Simulation summary

We ran PET-OMat-S (machine-learned potential) on FePt2Hg in P4/mmm (on the lattice of FePt2Zn) and found that its lowest optical phonon at the zone centre (negative if imaginary) is 89.46 cm⁻¹.
When ZnGa in R-3m is calculated with PET-OMat-S (machine-learned potential), the volume is 17.2 Å³ per atom.
When YGaP2 in P-4m2 is calculated with GGA-PBEsol (remark: doubtful: the gap is so narrow that the bands may be crossed or inverted), the computed smallest direct gap is 0.323 eV.
We ran rVV10 on TaMo3Se7Te in P3m1 (at 4.5 GPa) and found that its computed band gap is 0.00 eV.